Calculated properties

| Compound | Space group | System | Method | Remark | γ_surf [J/m²] |
|---|---|---|---|---|---|
| (101) CuAl2-type CrSb2 surface | - | 10.6 Å thick layer | r2SCAN | doubtful: it includes the strain energy of another functional's geometry | 0.45 |
| (110) cubic Li3Cd surface | Fm-3m, no. 225 | 4.7 Å thick layer | PBEsol | - | 0.62 |